HfZr2TiN4 (space group Pmm2), Pmm2 order with 62% unlike pairs by PW91 -> density of states within about 0.4 eV of the Fermi level 0.305 states/eV per atom
MoN4Nb2Ti (space group P3m1) by PET-MAD-S 1.6 (machine-learned potential) -> lowest optical phonon at the zone centre (negative if imaginary) 129.8 cm⁻¹
CdMgO4Zn2 (space group C2), C2 ordering by PBE0 -> calculated band gap 3.23 eV
Mg3S2Se2Zn (space group I4/mmm), uniaxially strained by +1.5% along [100] by PBE -> lattice constant c 10.69 Å, density 3.900 g/cm³, mean distance to the nearest neighbour 2.648 Å, shortest distance from Se to its first shell of neighbours 2.654 Å, longest distance from Se to its first shell of neighbours 2.704 Å, mean transverse strain -0.369 %
Ba2CoMnO6 (space group P4/mmm) by PBE -> formation energy -1.87 eV/atom
S8VW3 (space group Imm2), uniaxially strained by +1% along [100] by GFN1-xTB (tight binding) -> volume 16.6 Å³/atom
Ga3AlP3Sb (space group Pmm2) by LDA -> formation energy -0.32 eV/atom
Co2FePt (space group Pmmm) by PBEsol -> net magnetic moment 1.59 μB/atom
O6Si2Ti (space group C222), -0.75% equibiaxial strain in (100) by PBEsol -> volume 15.8 Å³/atom
In2GaAl3S9, sheet, on the lattice of In2GaSb3S9 by PBEsol (remark: doubtful) -> electron affinity 4.83 eV
InS, 2D sheet, uniaxially strained by -1.2% along a shortest lattice vector by PBE+D3(BJ)+SOC -> energy relative to the unstrained cell 0.778 meV/atom, uniaxial stress, positive in tension -0.652 N/m
ordered Mg0.5Zn0.5O (space group Cm), uniaxially strained by +1% along [100] by PBE -> lattice constant a 11.99 Å, lattice constant b 3.292 Å, lattice constant c 7.723 Å, density 4.104 g/cm³, mean distance to the nearest neighbour 1.992 Å, shortest distance from Zn to its first shell of neighbours 1.993 Å